Computed values

Q: What does HSE06, intrinsic part, bands filled at 300 K give for WRh₂ in Cmcm?
A: The intrinsic spin Hall conductivity calculated with HSE06 is -112 ħ/e S/cm and the HSE06 spin Hall conductivity with spin polarization parallel to the spin current is 515 ħ/e S/cm.

Task: estimate the r2SCAN+rVV10 result for Ba₃Al₃Ge₂Si in P-62m.
Answer: K0 51 GPa

Task: estimate the an optimally tuned hybrid (PBE-based) result for ScGa7N8 in Cm.
Answer: optimally tuned αSR 20.8 % and spread Ω of the Wannier function used in the optimal tuning 1.68 Å²

Task: estimate the hybrid DFT (HSE06) result for V₂MoO₆ in P4₂/mnm.
Answer: calculated band gap 0.19 eV

Task: estimate the HSEsol result for Mn₂GaAlSi₂ in P4mm.
Answer: formation enthalpy -0.01 eV per atom

Task: estimate the AMSET without the carriers' screening of phonons (r2SCAN's bands fitted to HSE06's, with spin-orbit coupling) result for LiBiTe2 in R-3m (temperature: 300, bands: hse06, carriers: holes, doping: 19).
Answer: μh (AMSET, 300 K) 19 cm²/(V s), hole mobility μh at 300 K along the second-highest-mobility axis (AMSET) 19 cm²/(V s), relative contribution of polar optical phonons to hole scattering in the pure crystal at 300 K 98 %, inverse hole lifetime due to polar phonons in the impurity-free crystal at 300 K 118.2 per ps, μh (p = 10¹⁹ cm⁻³, 300 K, AMSET) 17 cm²/(V s) and σ (p = 10¹⁹ cm⁻³, 300 K, AMSET) 28 S/cm

Q: What does DFT (r2SCAN) give for YSbTe₄ in P4mm?
A: The transport spin polarisation Pt (negative for minority spin) is 0.00 %, the smallest unscreened plasma frequency for any polarisation direction is 0.14 eV, the intraband plasma frequency maximised over crystal directions is 6.22 eV, the ρλ is 26.1 10⁻¹⁶ Ω m², the ρλ along the best axis is 17.4 10⁻¹⁶ Ω m² and the RMS Fermi velocity vF,rms is 12.71 10⁵ m/s.

Q: What does r2SCAN0 give for Y₂Zr₂O₇ in Fd-3m?
A: The calculated smallest valence-to-conduction band separation at the same k-point is 5.64 eV, the crystallographic density Dx is 5.50 g/cm3 and the decomposition energy (negative if stable) is 52 meV/atom.

Task: estimate the r2SCAN+rVV10 result for Cu₃In in Fm-3m.
Answer: total magnetic moment per atom 0.00 Bohr magnetons per atom

Task: estimate the DFT (r2SCAN) result for the (112) Nb₆IrSi surface in Pmna.
Answer: E_surf 2.60 J m-2

In the lab, ZnSiAs2 (I-42d) shows a thermal conductivity of 0.14 W/(cm K) (300 K).
Task: estimate the Boltzmann equation in r2SCAN+rVV10 result for ZnSiAs₂ in P-4m2 (temperature: 300).
Answer: average κ_lat (r2SCAN+vdW, 300 K) 29.7 W/mK, minimum principal component of κph(300 K) from the BTE at the r²SCAN level 23.49 W/mK, ratio of κL in the most conductive direction to that in the least conductive at 300 K (Boltzmann transport, r²SCAN) 1.40, average phonon broadening relative to mode frequency at 300 K from the BTE with the r2SCAN functional 0.50 % and relative coherence contribution to the lattice thermal conductivity at 300 K (BTE, r2SCAN) 0.16 %

Q: What does r2SCAN with independent particles and HSE06's gap, at long wavelengths give for Tl4ZnNb2O8 in C2/m?
A: The static birefringence Δn (IPA) is 0.021 and the index of refraction n(λ → ∞) at the independent-particle level is 2.11.